Simulation summary

compound  symmetry  system  functional  result
orthorhombic HfZrO4  Pmmn  +0.75% [010]/[100] shear strain  HSEsol  calculated E_g (direct) 5.808 eV
trigonal GaAl3As2Sb2  P3m1  +1.12% [0001]/[11-20] shear strain  HISS+SOC  calculated E_g (direct) 0.519 eV; strain energy E_s 0.337 meV per atom; σ_shear 0.375 GPa
orthorhombic Mg3ZnO4  Cmmm  biaxially strained by +1% in the (001) plane  B3LYP  calculated E_g (direct) 5.656 eV
triclinic AgZn2I5  P1  pressure: 1.5 GPa  DFT-HSE06  calculated E_g (direct) 3.355 eV
cubic TlRbSe  F-43m  fixed CsRbSe cell  rSCAN  calculated E_g (direct) 1.843 eV
NaLaRuH6  F-43m  +2.25% shear strain between [001] and [110]  HISS  calculated E_g (direct) 4.527 eV
monoclinic HgMoO4  C2/c  ε_[100] = +2.4%, uniaxial  WC  calculated E_g (direct) 2.030 eV
tetragonal CsCuI2  P4/nmm  -  DFT-HSE06  calculated E_g (direct) 2.467 eV
trigonal HfZr3S3Se5  P3m1  -  HSE06+D3(BJ)  calculated E_g (direct) 1.619 eV; directional harmonic mean hole mass ⟨1/m_h*⟩⁻¹ 0.275 m₀; arithmetic mean of the Voigt and Reuss shear moduli 32.06 GPa; polycrystalline Young's modulus (Hill) 77.49 GPa; stiffness matrix element C11 138.1 GPa; stiffness matrix element C12 26.68 GPa
rhombohedral SnGeO3  R-3  -  evGW@r2SCAN  calculated E_g (direct) 4.870 eV
MgCa2F6  P-31m  +3% uniaxial strain along [0001], other dimensions held  DFT (LDA)  calculated E_g (direct) 6.766 eV
trigonal Si6GeC5  P31m  +3% [1-100]/[0001] shear strain  B1WC  calculated E_g (direct) 2.297 eV